DFT results

Zr6CrAl2 (space group P-62m); r2SCAN; mean Cr spin magnetic moment including the spin polarization it induces 1.98 μ_B
K2CrPu2Se6 (space group C2/m); r2SCAN+rVV10; magnitude of the spin contribution to the chromium magnetic moment in the presence of SOC 3.00 μ_B; magnitude of the spin contribution to the plutonium magnetic moment in the presence of SOC 4.32 μ_B; net spin moment with SOC 11.72 μB per formula unit
TiGeSi (space group C2/c); r2SCAN; unscreened free-carrier plasma energy ħω_p 5.18 eV; lowest unscreened intraband plasma energy over electric-field directions 4.96 eV; lowest plasmon energy 18.88 eV; absorptance averaged over the solar spectrum in the opaque limit 45 %; light transmittance τ_v of a 10 nm layer 22 %; bandwidth of hyperbolic dispersion 0.00 eV
Tl2CeS2Br2 (space group I4/mmm); r2SCAN+SOC; valence-band spin splitting 0.00 meV; valence-band spin-splitting constant 0.00 eV Å; CB spin splitting 0.00 meV; conduction-band spin-splitting constant α 0.00 eV Å